Computed values

crystal, symmetry, method, remark, DOS near EF (about ±0.2 eV) [states/eV per atom]
Na-Pt-Al compound NaPt3Al, #191, PW91, doubtful, 0.328